First-principles data

Q: What does r2SCAN give for Tl2CaHgF6 in #2?
A: The mean Bader basin volume (Tl) is 28.5 Å³, the mean Bader basin volume (Ca) is 11.4 Å³, the mean Bader basin volume (Hg) is 17.7 Å³ and the mean Bader basin volume (F) is 15.1 Å³.

Q: What does r2SCAN give for Sr2Ag3GaAl4 in #115?
A: The unscreened plasma energy of free electrons is 5.17 eV, the least unscreened plasma energy over polarisations is 3.99 eV, the lowest plasmon is 12.02 eV, the plasmonic quality −ε1/ε2 at 633 nm is 0.54, the sunlight absorbed by an opaque piece is 33 % and the daylight through a 10 nm film is 30 %.

Task: estimate the r2SCAN result for SrYPt4 in F-43m.
Answer: field gradient Vzz (Sr) 0.00 ×10²¹ V/m² and field gradient Vzz (Y) 0.00 ×10²¹ V/m²

Q: What does r2SCAN+U give for Na4NiSeO6 in #5?
A: The energy above hull is 30 meV/atom and the density is 4.22 g/cm³.

Task: estimate the r2SCAN+rVV10 result for CdInAlTeSe3 in P1.
Answer: electron effective mass 0.19 electron masses

Task: estimate the r2SCAN result for MgH4C4O6 in #15.
Answer: nearest neighbours (H–O) 0.99 Å, nearest neighbours (H–C) 1.09 Å, nearest neighbours (C–O) 1.24 Å and nearest neighbours (Mg–O) 2.01 Å

Q: What does r2SCAN+U give for K3Cu2CrCl9 in #12?
A: The states at the Fermi level is 0.055 per eV per atom.

Task: estimate the r2SCAN+U result for InVF6 in #163.
Answer: mean Bader charge (In) 2.25 e, mean Bader charge (V) 2.16 e and mean Bader charge (F) -0.73 e